Computed values

A-La2O3, F–vacancy defect pair (FO–VO), charge -1, spin 1, on the O site with 6 La at a mean 2.73 Å and the O site with 4 La at a mean 2.39 Å, about Cs symmetry, nucleus: La with 5 O at 2.31 to 2.84 Å and 1 F at 2.95 Å, 3.81 Å from the atom with the most spin, mean of 2 alike; r2SCAN on HSE06 geometries (remark: hardly checked against measurements for such a metal; the orbital term is left out, and may be large; the isotropic part lacks core polarization); ¹³⁹La isotropic hyperfine coupling constant: 29.3 MHz; anisotropic ¹³⁹La hyperfine coupling constant b (A∥ = a + 2b): -7.89 MHz